Calculated properties

Compound, Case, Method, Theoretical density [g cm⁻³], Effective frequency of the polar phonons [1/cm]
polar orthorhombic ZrO₂ (space group 29) with cation-site Cr at 12.5% and compensating O vacancies on 3.12% of the O sublattice, "unstressed, disorder represented by a single Zr₂₈Cr₄O₆₂ quasirandom cell", r²SCAN+rVV10, 5.825, 303